First-principles data

formula & symmetry & case & functional & remark & result \\
\hline
monoclinic HfO₂ & - & oxygen vacancy adjacent to a hafnium vacancy, on the O site with 3 Hf neighbours at a mean 2.08 Å, net spin 2 μB at charge +2 and 1 μB at charge +1 & HISS & the host also self-traps holes; such barriers missed their lab check, and real ones can be far lower & hole capture barrier Eb (classical, CCD, initial charge state q = +1) 0.02 eV; Eb (Marcus), hole capture, q = +1 0.02 eV \\
4H-SiC & P6₃mc & oxygen interstitial adjacent to a silicon vacancy, on the hexagonal site of Si, net spin 0 μB at charge 0 and 1 μB at charge -1 & DFT-r2SCAN & the same atoms are lower as another defect; the spin is unsure; may be a broken-symmetry spin state; from an extrapolated curve; such barriers missed their lab check, and real ones can be far lower & hole capture barrier Eb (classical, CCD, initial charge state q = -1) 0.85 eV \\